{"formula": "reaction N2H4* → 2 NH2* on Ru(0001) precovered with 2.9 tmm per nm²", "case": "1.02 nm² cell, tmm: trimethylenemethane", "xc": "harmonic transition-state theory on r2SCAN+rVV10//rev-vdW-DF2", "remark": "the same calculation in rev-vdW-DF2 missed its lab check on clean surfaces' barriers; any barrier to entering the layer is left out", "log10 of the reaction probability per collision from the gas (300 °C, if the layer doesn't block it)": -0.9}
{"formula": "reaction Mo(PhMe)2* → Mo(PhMe)* + PhMe* on Mo(110) precovered with 9.1 O per nm²", "case": "1.75 nm² of surface per periodic cell", "xc": "harmonic transition-state theory on r2SCAN+rVV10//rev-vdW-DF2", "remark": "the same calculation in rev-vdW-DF2 missed its lab check on clean surfaces' barriers; the barrier may be too high, as the path starts above the reactants' lowest state; the path may rise further; any barrier to entering the layer is left out; only an estimate, as no saddle converged; may be too fast, as any rise to the separated fragments isn't counted", "log10 of the reaction probability per collision from the gas (300 °C, if the layer doesn't block it)": -2.6}
{"formula": "reaction Rh(EtCp)(cod)* → Rh(cyclo[C(CHCH3)CHCHCHCH])(cod)* + H* on Rh(111) precovered with 10.2 H per nm²", "case": "1.57 nm² cell, cod: 1,5-cyclooctadiene", "xc": "harmonic transition-state theory on r2SCAN+rVV10//rev-vdW-DF2", "remark": "the same calculation in rev-vdW-DF2 missed its lab check on clean surfaces' barriers; any barrier to entering the layer is left out; the slab's lower magnetic state isn't used; may be too fast, as any rise to the separated fragments isn't counted", "log10 of the reaction probability per collision from the gas (300 °C, if the layer doesn't block it)": 0.0}
{"formula": "Ir(CH2CHCH2)(CO)3* → Ir(CH2CHCH2)(CO)2* + CO* on CH2CHCH2-precovered Ir(211) (2.2 CH2CHCH2/nm²)", "case": "1.82 nm² of surface per periodic cell", "xc": "harmonic transition-state theory on RPBE//rev-vdW-DF2", "remark": "may be too fast, as any rise to the separated fragments isn't counted", "log10 of the reaction probability per collision from the gas (300 °C, if the layer doesn't block it)": -8.1}